First-principles data

compound & system & theory & remark & charge state stable throughout the band gap of amorphous In$_3$GaZn$_2$O$_8$ [e] \\
\hline
Si_In near the a-HfO$_2$/a-In$_3$GaZn$_2$O$_8$ interface & a-In$_3$GaZn$_2$O$_8$ side, 0.4 Å from interface 2, site with 6 O nearest neighbors & HSE & one site in one model; shallow levels aren't counted; includes a wider rearrangement of the stack & 1 \\